Computed values

Crystal & Symmetry & System & Functional & Theoretical band gap [eV] \\
\hline
Li$_9$Ge$_4$ & P6$_3$/mmc, hexagonal & -1.2% uniaxial strain along [0001] & DFT-PBE & 0.00 \\